r²SCAN gives BaMgPd (Pnma, No. 62) a mean Ba Bader volume of 29.4 Å^3, a mean Mg Bader volume of 12.1 Å^3 and a mean Pd Bader volume of 41.7 Å^3. r2SCAN+rVV10 shifted to the HSE06 gap predicts that CsGeORbSSe (C2/m, No. 12) has a n(0) of 1.86, an optical permittivity ε_opt of 3.47, an index of refraction n for 589 nm light of 1.92, a zero-frequency electronic birefringence Δn(0) of 0.227, a double refraction for 589 nm light of 0.265 and an Abbe number (ν_d) of 22.